First-principles data

When the gas-phase dissociation Mg(CF3)2 → Mg(CF3) + CF3 is calculated with PBE0-D3(BJ)//ωB97X-D3(BJ) (remark: not checked against measurements), the bond dissociation energy at 0 K is 2.52 eV. When OH adsorbed on amorphous SiO2 with 4.1 OH per nm² (undissociated, 0.69 molecules/nm²) is calculated with ωB97M-V//r²SCAN+rVV10 (remark: the same calculation in r2SCAN+rVV10 missed its lab check; distant slab atoms move, so it may depend on the cell's size; one small patch, and a learned potential made the glass; the surface is metastable, as it has a lower form; a bond of the surface opens), the adsorption energy (negative if bound) is -0.76 eV.